First-principles data

* wurtzite AlN(0001) capacitor with short-circuited Pt(111) electrodes, 8 cation planes thick, fcc Pt strained to fit the film, abrupt single-domain model, with 2/3 N added for each outermost cation at its top interface, polarized away from the top interface: RPBE on r2SCAN+rVV10 geometries (remark: not checked against measurements; an electrode reconstructed; an electrode reconstructed in the reference capacitor; includes any change in the interface's reconstruction) energy relative to the stoichiometric interface (N₂ reference at 0 K, uncorrected) 1.57 eV per N added